When WB$_{6}$O$_{12}$ in R$\bar{3}$, rhombohedral (temperature: 300) is calculated with DFT-r2SCAN, the lattice thermal conductivity along c at 300 K by the Boltzmann equation in r2SCAN is 3.52 W/(m K).
When Ba$_{4}$Pt$_{3}$Si$_{16}$P$_{4}$ in P$\bar{4}$3n, cubic is calculated with DFT-r2SCAN, the formation energy is -0.49 eV/atom.